According to PBEsol0, In2Te3 (space group Imm2) has a theoretical band gap E_g of 1.20 eV. In experiments on In2Te3 (F-43m), the band gap is 1.0 eV (298 K).

According to DFT-PBEsol, Pb₂Sn₂S₃Te (space group Pmmm) (remark: doubtful: it includes the strain energy of another functional's geometry) has an enthalpy of formation of -0.39 eV atom⁻¹.

According to MACE-MPA-0+D3(BJ) (machine-learned potential), ScGaAl₂O₆ (space group R3) has an enthalpy of formation of -3.05 eV atom⁻¹.

According to DFT-PBEsol, cubic PbMoO₃ (at 4 GPa) (remark: without LO-TO splitting) has a highest optical phonon frequency at Γ of 615 cm⁻¹.

According to HSE06@PBE, cubic perovskite CsPbF₃ has a theoretical direct gap E_g,dir of 3.665 eV.

According to MACE-MPA-0+D3(BJ) (machine-learned potential), LiBaF₃ (space group Pm3̄m) (+3% shear strain between [110] and [001]) (remark: without LO-TO splitting) has a highest optical phonon frequency at Γ of 383 cm⁻¹.

According to DFT-PBE, HfMoO₅ (space group Pmn2₁) (+1.2% uniaxial strain along [010]) has an average electron effective mass of 1.18 m_e.

According to PBE0@PBE, AlGaB₂As₄ (space group P4̄2m) (on the lattice of AlGaB2P4) has a theoretical direct gap E_g,dir of 1.665 eV.